Simulation summary

DD-RSH-CAM run on baddeleyite-type HfO2, As on the O site, on the 4e site with 3 Hf + 1 O neighbours at a mean 2.19 Å finished: distance from the As atom to its nearest neighbour, Hf (charge -1) = 2.44 Å, displacement of the As atom from the lattice site (charge -1) = 0.96 Å